Computed values

| formula | system | theory | remark | result |
|---|---|---|---|---|
| silanol-terminated SiO2 (α-cristobalite, (101) face) with 4.9 single ≡Si–OH sites per nm² | surface O atom (bonded to H and Si, and to Al of the adsorbate; donating an H bond to O; level with the adsorbate-free surface's top heavy atom) beside the adsorbed product of the step O-AlMe(OiPr)* + O3 → O-Al(OiPr)(CH2-OOOH)* (earlier: AlMe2(OiPr) monomer binds at O-H and loses Me as CH4), coverage = 0.61/nm2 | HSE06 ΔSCF on r2SCAN+rVV10 geometries | its lab check passed, but had no case like this; the product may have lower forms | binding energy E_b of the oxygen 1s level with respect to the vacuum level of the surface without adsorbates (calibrated to one measured line) 539.34 eV; O 1s binding energy shift relative to the substrate peak 1.39 eV |
| bare Ru(0001) | O atom (in C8H8O2Ru; bonded to C, and to Ru of the surface; one of 2 alike) of reacted tricarbonyl(1,3-cyclohexadiene)ruthenium (split into C8H8O2Ru (on Ru) and CO (on Ru)), coverage 0.99 per nm² | PBEsol ΔSCF on r2SCAN+rVV10 geometries | its lab check passed, but had no case like this; other products may be lower | O 1s binding energy (referenced to the Fermi level, calibrated to one measured line) 530.86 eV |
| bare, unpassivated (0001) surface of the α polymorph of Al2O3 | surface O atom (bonded to 2 Al, and to Hf of the adsorbate; 0.1 Å above the adsorbate-free surface's top heavy atom) beside the adsorbed product of the step HfCl4 → HfCl3* + Cl*, coverage = 0.73/nm2 | PBEsol ΔSCF on r2SCAN+rVV10 geometries | its lab check passed, but had no case like this; the product may have lower forms | binding energy E_b of the oxygen 1s level with respect to the vacuum level of the surface without adsorbates (calibrated to one measured line) 535.43 eV; O 1s binding energy shift relative to the substrate peak -0.03 eV |
| amorphous HfO2 with 6.7 OH per nm² | surface O atom (bonded to 3 Hf; 3.9 Å below the adsorbate-free surface's top heavy atom) beside reacted HCl (split into Cl (on Hf) and H (on O)), coverage 0.84 per nm² | r2SCAN ΔSCF on r2SCAN+rVV10 geometries | its lab check passed, but had no case like this; one small patch, and a learned potential made the glass; other products may be lower | binding energy E_b of the oxygen 1s level with respect to the vacuum level of the surface without adsorbates (calibrated to one measured line) 534.24 eV; O 1s binding energy shift relative to the substrate peak -0.10 eV; initial-state component of the O 1s binding energy shift with respect to the substrate line -0.19 eV; O 1s core-level shift from the substrate line (final-state part only) 0.09 eV |
| bare amorphous InGaZnO4 | surface O atom (bonded to Ga and In, and to Zn of the adsorbate; 0.1 Å below the adsorbate-free surface's top heavy atom) beside intact adsorbed ZnCl2, coverage 0.86 per nm² | PBEsol ΔSCF on r2SCAN+rVV10 geometries | its lab check passed, but had no case like this; one small patch, and a learned potential made the glass | binding energy E_b of the oxygen 1s level with respect to the vacuum level of the surface without adsorbates (calibrated to one measured line) 536.60 eV; O 1s binding energy shift relative to the substrate peak 0.51 eV |